Computed values

Calculations on gaseous CH2FCN (name: fluoroacetonitrile) with ωB97X-D3(BJ) yield an energy of zero-point vibrations of 1.061 eV, a min. harmonic vib. freq. of 230 cm⁻¹ and a highest normal-mode frequency (harmonic) of 3148 cm⁻¹.

Calculations on gaseous Hf(MeCp)(NMe2)⁺ (doublet, rearranged, cation of: (dimethylamido)(methylcyclopentadienyl)hafnium) with ωB97X-D3(BJ) yield an energy of zero-point vibrations of 5.315 eV.

Calculations on gaseous RuS⁻ (quartet, anion of: ruthenium monosulfide) with ωB97X-D3(BJ) yield an energy of zero-point vibrations of 0.030 eV and a harmonic wave number ν̃_harm of 484 cm⁻¹.

With ωB97X-D3(BJ), we obtain for gaseous Mo(CO)4(SMe2)⁺ (doublet, cation of: tetracarbonyl(dimethyl sulfide)molybdenum) an energy of zero-point vibrations of 3.024 eV.